[HSE06 (relaxed in HSE06)] F on O's site in amorphous Ga2O3 (remark: a learned potential made the glass; not checked against measurements): standard deviation over sites of the Fermi level, counted upwards from the conduction band minimum, at which the ion takes two electrons and parts into a neutral O vacancy and a distant ion (charge +1) = 0.22 eV
[DFT-HSE06] Cl_O defect in a-In-Zn-O (In/Zn = 1/3) (remark: a learned potential made the glass; not checked against measurements; some of the neutral vacancies are shallow in r2SCAN, and may ionise in a larger cell): standard deviation over sites of the Fermi level, counted upwards from the conduction band minimum, at which the ion takes two electrons and parts into a neutral O vacancy and a distant ion (charge +1) = 0.29 eV